Computed values

crystal, space group, system, functional, remark, result
diamond cubic Si, Fd-3m, "substitutional Ti (Ti_Si), charge -1, spin 1/2, about D2d symmetry, nucleus: Si with 4 Si at 2.35 to 2.36 Å, 7.71 Å from the atom with the most spin, mean of 4 alike", hybrid DFT (HSE06), sensitive to the k-mesh, spin-up minus spin-down electron count in the atom's Voronoi cell -0.001 electrons
4H-SiC, P63mc, "Cr on Si's site, 4H polytype, charge -1, spin 3/2, on the quasi-cubic site of Si, about Cs symmetry, nucleus: Cr with 4 C at 2.00 to 2.03 Å, part of the defect and with the most spin", PBEsol on HSE06 geometries, -, spin-up minus spin-down electron count in the atom's Voronoi cell 2.529 electrons
alpha-quartz SiO2, P3221, "vanadium (V, which isn't a vacancy) on Si's site, charge -1, spin 1, about C2 symmetry, nucleus: V with 4 O at 1.86 Å, part of the defect and with the most spin", hybrid DFT (HSE06), -, spin-up minus spin-down electron count in the atom's Voronoi cell 1.816 electrons; integrated s spin density inside the atomic PAW sphere 0.010 electrons; spin-up minus spin-down p occupation in the atom's PAW sphere 0.009 electrons; atomic d spin population ρ_d (PAW sphere) 1.803 electrons
monoclinic HfO2, P21/c, "Hf-site B (B_Hf), charge +1, spin 1, about C1 symmetry, nucleus: Hf with 7 O at 2.03 to 2.20 Å, 4.39 Å from the atom with the most spin", r²SCAN on HSE06 geometries, "a lower, rearranged state exists", spin-up minus spin-down electron count in the atom's Voronoi cell -0.013 electrons
β-Si3N4, P63/m, "vacancy of N next to interstitial H, charge -1, spin 1/2, on the N site with 3 Si at a mean 1.74 Å, about C1 symmetry, nucleus: Si with 4 N at 1.73 to 1.74 Å, 3.08 Å from the atom with the most spin", DD-PBE0 on HSE06 geometries, this charge is never the stable one, spin-up minus spin-down electron count in the atom's Voronoi cell 0.015 electrons
hexagonal La2O3, P-3m1, "O vacancy defect (Vac_O), charge -1, spin 1/2, on the O site with 6 La at a mean 2.73 Å, about C3v symmetry, nucleus: La with 7 O at 2.31 to 2.76 Å, 3.86 Å from the atom with the most spin, mean of 3 alike", PBEsol on HSE06 geometries, this charge is never the stable one; the defect's images may have set the spin's place, spin-up minus spin-down electron count in the atom's Voronoi cell 0.009 electrons
zinc-blende Si0.5Ge0.5, -, "Fe in an interstitial position (Fe_i), an ordered alloy, charge +1, spin 3/2, about C3v symmetry, nucleus: Fe with 4 Si at 2.45 to 2.50 Å and 6 Ge at 2.77 to 2.85 Å, part of the defect and with the most spin", hybrid DFT (HSE06), -, spin-up minus spin-down electron count in the atom's Voronoi cell 2.813 electrons; integrated s spin density inside the atomic PAW sphere 0.017 electrons; spin-up minus spin-down p occupation in the atom's PAW sphere 0.016 electrons; atomic d spin population ρ_d (PAW sphere) 2.732 electrons
sinoite (Si2N2O), -, "O–vacancy complex (O_N–Vac_Si), charge 0, spin 1/2, about C1 symmetry, nucleus: Si with 1 O at 1.62 Å and 3 N at 1.70 to 1.89 Å, 3.08 Å from the atom with the most spin", r²SCAN on HSE06 geometries, -, spin-up minus spin-down electron count in the atom's Voronoi cell 0.018 electrons
hafnon (HfSiO4), -, "vacancy–vacancy complex (Vac_O–Vac_Si), charge -3, spin 1/2, about Cs symmetry, nucleus: Hf with 7 O at 1.98 to 2.37 Å, 3.64 Å from the atom with the most spin", hybrid DFT (HSE06), -, spin-up minus spin-down electron count in the atom's Voronoi cell 0.194 electrons; integrated s spin density inside the atomic PAW sphere 0.003 electrons; spin-up minus spin-down p occupation in the atom's PAW sphere 0.005 electrons; atomic d spin population ρ_d (PAW sphere) 0.099 electrons